| formula | symmetry | system | theory | thermoelectric power at 600 K and a carrier density of 1e+18 cm⁻³ [uV/K] | thermoelectric power at 600 K and a carrier density of 1e+19 cm⁻³ [uV/K] | thermoelectric power at 600 K and a carrier density of 1e+20 cm⁻³ [uV/K] |
|---|---|---|---|---|---|---|
| Ag2CdSiSeS3 | Cm | conduction electrons | HSE06 + spin-orbit coupling | -384 | -196 | -63 |